Compound; Case; Theory; Remark; Result
MgO; C on the O site (C_O), most stable geometry for each charge state; DD-r2SCAN; "the supercell may bias an open shell's anisotropy; not checked against measurements"; "lowest principal elastic dipole moment at charge 0 (positive sign: defect expands the lattice) 5.2 eV; intermediate eigenvalue of the elastic dipole tensor in charge state 0 (positive for lattice expansion) 5.2 eV; elastic dipole tensor, max. principal value (q = 0, > 0 for expansion) 12.7 eV"
ruthenium adatom on osmium (0001); -; DFT (PBEsol); "the same calculation in r2SCAN+rVV10 missed its lab check on metal adatoms; functionals disagree on its spin"; Eb of the adatom relative to the free atom (negative = bound) -6.595 eV